We ran HISS on F_i point defect near the interface of a-HfO2 on a-In3GaZn2O8 (host a-HfO2, depth from interface 2: 0.6 Å, bonded neighbors: 1 Hf at q = +1, 2 Hf at q = -1) (remark: one site in one model; a metastable level in HSE06; includes a wider rearrangement of the stack; involves a charge at which the stack's own anions bond to each other; not converged with the cell's size; the same calculation in HSE06 missed its lab check) and found that its Fermi level above the amorphous In3GaZn2O8 VBM at which charge states +1 and 0 have equal formation energy is 2.21 eV.
When O_i point defect near the interface of a-Al2O3 on a-In3GaZn2O8 (d = 0.3 Å into a-Al2O3 (interface 1), coordination 3 Al for charge 0 and 3 Al + 1 In for charge -2) is calculated with HSE (remark: one site in one model; one charge is only metastable; the defect moves or rebonds away from this site; its depth differs with its charge; this method missed its lab check), the Fermi level above the amorphous In3GaZn2O8 VBM at which charge states 0 and -1 have equal formation energy is 2.36 eV, the trap depth below the conduction band of amorphous In3GaZn2O8, 0/-1 transition is -0.09 eV, the Fermi level above the amorphous Al2O3 VBM at which charge states 0 and -1 have equal formation energy is 2.20 eV and the trap depth below the conduction band of amorphous Al2O3, 0/-1 transition is 3.24 eV.